At the B2GP-PLYP-D3(BJ)//ωB97X-D3(BJ) level, the gas-phase ion-pair formation e⁻ + HfPhCl3 → HfPhCl2⁺ (rearranged) + Cl⁻ + e⁻ (remark: not checked against measurements) shows a thermodynamic energy threshold E_thr at 0 K of 8.51 eV.

At the CCSD(T)//ωB97X-D3(BJ) level, the gas-phase dissociative ionization e⁻ + CF3OH → CF3O⁺ (much stretched) + H + 2 e⁻ (parent molecule: trifluoromethanol) (remark: DFT may falsely share the charge between the ion's pieces) shows a thermodynamic energy threshold E_thr at 0 K of 17.89 eV.

According to B2GP-PLYP-D3(BJ)//ωB97X-D3(BJ), the electron-induced breakup of a free Al(SH) molecule into atomic aluminum, the SH⁺ cation and 2 outgoing electrons (remark: not checked against measurements) has a thermodynamic energy threshold E_thr at 0 K of 14.15 eV.

According to PBE0-D3(BJ)//ωB97X-D3(BJ), the gas-phase dissociative ionization e⁻ + Bi(vinyl)2 → Bi(vinyl) + C2H3⁺ + 2 e⁻ (remark: not checked against measurements) has a thermodynamic energy threshold E_thr at 0 K of 10.89 eV.

According to CCSD(T)//ωB97X-D3(BJ), the gas-phase dissociative ionization e⁻ + AlMe2(OMe) → AlMe(OMe)⁺ + CH3 + 2 e⁻ (remark: not checked against measurements) has a thermodynamic energy threshold E_thr at 0 K of 9.91 eV.

According to PBE0-D3(BJ)//ωB97X-D3(BJ), the dipolar dissociation (DD) channel e + Si(CF3)Cl → Cl⁻ + [Si(CF3)]⁺ + e (gas phase, rearranged cation) (remark: not checked against measurements) has a thermodynamic energy threshold E_thr at 0 K of 7.70 eV.

At the r2SCAN-D4//ωB97X-D3(BJ) level, dissociative ionization of gas-phase CHFBrI by electron impact to give CFBrI⁺ + H + 2e⁻ shows a thermodynamic energy threshold E_thr at 0 K of 11.65 eV.

According to B2GP-PLYP-D3(BJ)//ωB97X-D3(BJ), the gas-phase dissociative electron attachment e⁻ + GeMe3(iPr) → GeMe3 + iPr⁻ (remark: not checked against measurements) has a thermodynamic energy threshold E_thr at 0 K of 3.49 eV.

According to PBE0-D3(BJ)//ωB97X-D3(BJ), the gas-phase dissociative electron attachment e⁻ + AlH(NMe3) → Al(NMe3) + H⁻ (remark: not checked against measurements) has a thermodynamic energy threshold E_thr at 0 K of 2.34 eV.

According to PBE0-D3(BJ)//ωB97X-D3(BJ), the gas-phase ion-pair formation e⁻ + Cr(CO)5 → Cr(CO)4⁻ + CO⁺ + e⁻ (remark: not checked against measurements) has a thermodynamic energy threshold E_thr at 0 K of 13.95 eV.

According to B2GP-PLYP-D3(BJ)//ωB97X-D3(BJ), the gas-phase ion-pair formation e⁻ + Rh(allyl)(CO)3 → Rh(CO)3⁻ + allyl⁺ + e⁻ (remark: not checked against measurements) has a thermodynamic energy threshold E_thr at 0 K of 7.92 eV.

According to PBE0-D3(BJ)//ωB97X-D3(BJ), the gas-phase dissociative ionization e⁻ + MoOFCl → MoOCl⁺ + F + 2 e⁻ (remark: not checked against measurements) has a thermodynamic energy threshold E_thr at 0 K of 13.84 eV.

According to B2GP-PLYP-D3(BJ)//ωB97X-D3(BJ), the gas-phase dissociative ionization e⁻ + HfF(OH)3 → HfF(OH)2 + OH⁺ + 2 e⁻ (remark: not checked against measurements) has a thermodynamic energy threshold E_thr at 0 K of 18.64 eV.

According to B2GP-PLYP-D3(BJ)//ωB97X-D3(BJ), the gas-phase dipolar dissociation e⁻ + BH → B⁺ + H⁻ + e⁻ (remark: not checked against measurements) has a thermodynamic energy threshold E_thr at 0 K of 11.35 eV.

According to B2GP-PLYP-D3(BJ)//ωB97X-D3(BJ), the gas-phase dissociative electron attachment e⁻ + W(CO)3(PH3) → W(CO)2(PH3)⁻ + CO (remark: not checked against measurements) has a thermodynamic energy threshold E_thr at 0 K of 0.94 eV.

According to B2GP-PLYP-D3(BJ)//ωB97X-D3(BJ), the gas-phase dissociative electron attachment e⁻ + CoMe2 → CoMe⁻ + CH3 (remark: not checked against measurements; a ground state's spin is unsure) has a thermodynamic energy threshold E_thr at 0 K of 1.72 eV.

At the r2SCAN-D4//ωB97X-D3(BJ) level, the gas-phase ion-pair formation e⁻ + ZrCpMe → ZrCp⁺ + CH3⁻ + e⁻ (remark: not checked against measurements) shows a thermodynamic energy threshold E_thr at 0 K of 8.46 eV.

At the r2SCAN-D4//ωB97X-D3(BJ) level, the gas-phase dissociative electron attachment e⁻ + Ga(CF3)2 → Ga(CF3)⁻ + CF3 (remark: not checked against measurements) shows a thermodynamic energy threshold E_thr at 0 K of 0.43 eV.

At the ωB97M-V//ωB97X-D3(BJ) level, the gas-phase dissociative electron attachment e⁻ + In(vinyl)2 → In(vinyl)⁻ + C2H3 (remark: not checked against measurements) shows a thermodynamic energy threshold E_thr at 0 K of 1.20 eV.

According to r2SCAN-D4//ωB97X-D3(BJ), the gas-phase dissociative ionization e⁻ + MnO3Cl → MnO2Cl + O⁺ + 2 e⁻ (remark: not checked against measurements; the double hybrid and the other functionals disagree; a ground state's spin is unsure) has a thermodynamic energy threshold E_thr at 0 K of 17.53 eV.

At the B2GP-PLYP-D3(BJ)//ωB97X-D3(BJ) level, ion-pair production in the gas phase (e + HfOCl → HfO⁺ + Cl⁻ + e) (remark: not checked against measurements) shows a thermodynamic energy threshold E_thr at 0 K of 8.53 eV.

At the ωB97M-V//ωB97X-D3(BJ) level, the gas-phase ion-pair formation e⁻ + EtC≡CEt → CH3CH2CCCH2CH2⁺ (rearranged) + H⁻ + e⁻ (parent molecule: 3-hexyne) (remark: not checked against measurements) shows a thermodynamic energy threshold E_thr at 0 K of 10.01 eV.

According to PBE0-D3(BJ)//ωB97X-D3(BJ), the gas-phase DEA reaction MoOS + e⁻ → MoO⁻ + S (remark: not checked against measurements; a ground state's spin is unsure) has a thermodynamic energy threshold E_thr at 0 K of 3.76 eV.

At the PBE0-D3(BJ)//ωB97X-D3(BJ) level, the gas-phase dissociative electron attachment e⁻ + GaMe2(AsH3) → GaMe2⁻ + AsH3 (remark: not checked against measurements) shows a thermodynamic energy threshold E_thr at 0 K of -0.62 eV.

According to PBE0-D3(BJ)//ωB97X-D3(BJ), the gas-phase dissociative ionization e⁻ + Mo(C2H4)(CO)5 → Mo(CO)5⁺ + C2H4 + 2 e⁻ (remark: not checked against measurements) has a thermodynamic energy threshold E_thr at 0 K of 9.49 eV.

According to r2SCAN-D4//ωB97X-D3(BJ), the gas-phase dissociative electron attachment e⁻ + nacnac → CH3NCCHC(CH3)NCH3 + CH3⁻ (parent molecule: the neutral radical of the N,N'-dimethyl-2,4-pentanediiminato ligand) (remark: not checked against measurements) has a thermodynamic energy threshold E_thr at 0 K of 1.75 eV.

At the ωB97M-V//ωB97X-D3(BJ) level, Ca⁺ production in the gas phase through e⁻ + CaF → Ca⁺ + F + 2e⁻ (remark: not checked against measurements) shows a thermodynamic energy threshold E_thr at 0 K of 11.50 eV.

According to B2GP-PLYP-D3(BJ)//ωB97X-D3(BJ), the gas-phase dissociative ionization e⁻ + Mg(NMe2)2 → Mg(NMe2)⁺ + NMe2 + 2 e⁻ (remark: not checked against measurements; a ground state's spin is unsure) has a thermodynamic energy threshold E_thr at 0 K of 9.71 eV.

At the PBE0-D3(BJ)//ωB97X-D3(BJ) level, the gas-phase dissociative electron attachment e⁻ + TiCp(NMe2)3 → Ti(NMe2)3 + Cp⁻ (remark: not checked against measurements) shows a thermodynamic energy threshold E_thr at 0 K of 1.53 eV.

According to B2GP-PLYP-D3(BJ)//ωB97X-D3(BJ), the gas-phase dissociative ionization e⁻ + Hf(CH2Ph)Cl3 → HfCl3 + CH2Ph⁺ + 2 e⁻ (remark: not checked against measurements) has a thermodynamic energy threshold E_thr at 0 K of 10.27 eV.

At the B2GP-PLYP-D3(BJ)//ωB97X-D3(BJ) level, the gas-phase dissociative electron attachment e⁻ + Mo(acac)2 → Mo(acac) + acac⁻ (acac: acetylacetonato) (remark: not checked against measurements; a ground state's spin is unsure) shows a thermodynamic energy threshold E_thr at 0 K of 2.95 eV.

According to B2GP-PLYP-D3(BJ)//ωB97X-D3(BJ), the gas-phase dissociative electron attachment e⁻ + CH2ClCH2Cl → CH2Cl⁻ + CH2Cl (parent molecule: 1,2-dichloroethane) (remark: not checked against measurements) has a thermodynamic energy threshold E_thr at 0 K of 3.05 eV.